According to DFT-PBEsol, NiSi₄ [R3m, #160] has a net moment of 0.00 μB per atom.
At the r²SCAN+U level, CaUF₆ [Amm2, #38] (remark: the magnetic order is undecided) shows a net moment of 0.25 μB per atom.
At the r²SCAN+D4 level, AlCl₃O₃ [P6₃/m, #176] shows a net moment of 0.00 μB per atom.
At the DFT (r2SCAN) level, Li2SrCaN2 [P4mm] shows a net moment of 0.00 μB per atom.
According to DFT (r2SCAN), CaPd₂As₂ [I4/mmm, #139] has a net moment of 0.00 μB per atom.
According to DFT (r2SCAN), Li3Ir2 [R-3m] has a net moment of 0.00 μB per atom.
At the rev-vdW-DF2 level, Bi₄SnTe₇ [P-3m1, #164] shows a net moment of 0.00 μB per atom.
According to r²SCAN+D4, WOI₄ [I4/m, #87] has a net moment of 0.00 μB per atom.
According to r²SCAN+rVV10, K₂BaCu₃As₃ [R-3c, #167] has a net moment of 0.00 μB per atom.
According to DFT (r2SCAN), Al₃Ge [P6₃/mmc, #194] has a net moment of 0.00 μB per atom.
According to r²SCANh, Cs₄Cu₂PdS₆ [P-1, #2] has a net moment of 0.00 μB per atom.
At the DFT (LDA) level, RbAuZn2 [R-3m] shows a net moment of 0.00 μB per atom.
According to DFT (r2SCAN), CuInSnS₄ thiospinel [Imma, #74] has a net moment of 0.00 μB per atom.
According to DFT (r2SCAN), Ca(SCN)₂ [C2/m, #12] has a net moment of 0.00 μB per atom.
According to DFT (r2SCAN), LiGe₂As₃ [Imm2, #44] has a net moment of 0.00 μB per atom.
According to r²SCAN+rVV10, CdSn4Te5 [P3m1] has a net moment of 0.00 μB per atom.
According to DFT (r2SCAN), RbBaAlF6 [P3m1] has a net moment of 0.00 μB per atom.
At the r²SCAN+rVV10 level, Ca₃TlN [P6₃/mmc, #194] shows a net moment of 0.00 μB per atom.
According to DFT (r2SCAN), HfSi₁₇N₂₄ [Pm, #6] has a net moment of 0.00 μB per atom.
At the r²SCAN+rVV10 level, CsLi₂BAs₂ [I4/mmm, #139] shows a net moment of 0.00 μB per atom.
According to DFT (r2SCAN), YbZn [Cmcm] has a net moment of 0.00 μB per atom.
At the DFT (r2SCAN) level, KCu₃Sb₅ [P6/mmm, #191] shows a net moment of 0.00 μB per atom.
According to DFT (r2SCAN), Sr₂Pt₃O₈ [C2/m, #12] has a net moment of 0.00 μB per atom.
According to hybrid DFT (HSE06), γ-TeO2 [P212121] has a net moment of 0.00 μB per atom.
According to DFT (r2SCAN), SrCaTi₂O₆ [R3, #146] has a net moment of 0.00 μB per atom.
At the DFT (r2SCAN) level, K₂Bi₂Ta₂WO₁₂ [Pc, #7] shows a net moment of 0.00 μB per atom.
At the DFT (r2SCAN) level, La₂C₂I [Pnma, #62] shows a net moment of 0.00 μB per atom.
At the DFT (r2SCAN) level, CsAu₃ [I4₁/amd, #141] shows a net moment of 0.00 μB per atom.
According to r²SCAN+rVV10, Tl₄MgTe₃ [I4/mcm, #140] has a net moment of 0.00 μB per atom.
According to DFT (r2SCAN), Na₆CdO₄ [P6₃mc, #186] has a net moment of 0.00 μB per atom.
According to DFT (r2SCAN), Nb₆B₂C [P-31m, #162] has a net moment of 0.00 μB per atom.
At the rev-vdW-DF2 level, BiNbS₂ [P-6m2, #187] shows a net moment of 0.00 μB per atom.